formula	system	theory	remark	result
cyclo[C(CHCH)CH(O)CHCHCHCH]* + O* → cyclo[C(CHC)CH(O)CHCHCHCH]* + OH* on Ru(10-11)	-	RPBE//rev-vdW-DF2	not checked against measurements	reaction energy at infinite separation of the adsorbed species 0.17 eV
rearranged form of amorphous InGaZnO4 with OH, after replacing 0.9 OH per nm² by Br	reaction OH(surface) + HBr(g) → Br(surface) + H2O(g), 1.16 nm² cell	RPBE//r²SCAN+rVV10	not checked against measurements; one patch of a glass that a learned potential made	average ΔE of reaction over the coverage range from zero to the present coverage -1.10 eV